- CaO (P63/mmc): r2SCAN elastic stiffness c33 209.8 GPa, elastic stiffness c44 62.86 GPa, Poisson's ratio ν_H in the Hill approximation 0.331; vs experimental value: CaO (rock salt, Fm-3m): Poisson's ratio 0.218 (298 K, Hill average of single-crystal constants, pulse ultrasonics)
- rhombohedral Sc2PAs (R-3m, rhombohedral): r2SCAN elastic stiffness c33 167.3 GPa, elastic stiffness c44 76.69 GPa, Poisson's ratio ν_H in the Hill approximation 0.226, v_L (polycrystal) 6.665 km/s, transverse acoustic velocity v_T in polycrystalline form 3.964 km/s, Debye temperature from elastic wave velocities 483.8 K
- tetragonal Ga4NP2Sb (P-4m2, tetragonal): HSE03 elastic stiffness c33 126.8 GPa, elastic stiffness c44 60.00 GPa, Poisson's ratio ν_H in the Hill approximation 0.258, empirical-model Hv 7.733 GPa, v_L (polycrystal) 5.573 km/s, transverse acoustic velocity v_T in polycrystalline form 3.184 km/s
- trigonal ZrLiRbF6 (P312, trigonal): HSE06 elastic stiffness c33 33.08 GPa, elastic stiffness c44 11.06 GPa, Poisson's ratio ν_H in the Hill approximation 0.301, v_L (polycrystal) 3.518 km/s, transverse acoustic velocity v_T in polycrystalline form 1.878 km/s, Debye temperature from elastic wave velocities 239.9 K